DFT results

formula	symmetry	system	method	remark	result
beta-Ga2O3	C2/m	Mg on Ga's site next to a vacancy of Ga, on the Ga site with 4 O neighbours at a mean 1.84 Å and the Ga site with 6 O neighbours at a mean 2.00 Å, net spin 1 μB at charge +1 and 2 μB at charge 0, in a metastable form at charge +1 and 0	DD-r2SCAN	the same atoms are lower as another defect; may be a broken-symmetry spin state; one charge is never the lowest (negative U); the pair isn't bound at some charges	trap level Et − Ev (+1/0) 1.90 eV; trap depth Ec − Et (+1/0) 3.64 eV
α-cristobalite SiO2(101) with 4.9 single silanols per nm²	-	adsorbed product of the step O-Sc(C5H5)2* + O3 → O-Sc(C5H5)(C5H5O3)* (earlier: ScCp3 binds at O-H and loses Cp as CpH), coverage 0.61 per nm²	r2SCAN on r2SCAN+rVV10 geometries	the product may have lower forms	vacuum level (VL) shift due to the adsorbate, referenced to the adsorbate-free surface -0.08 eV